| Crystal | Symmetry | Method | D(E) averaged from about 0.4 eV below to about 0.4 eV above E_F [states/eV per atom] | DOS spin polarization near E_F [%] | Highest spin moment of any atom [μB] |
|---|---|---|---|---|---|
| CoNi6Cu | P4/mmm, no. 123 | PBEsol | 1.256 | -62.26 | 1.774 |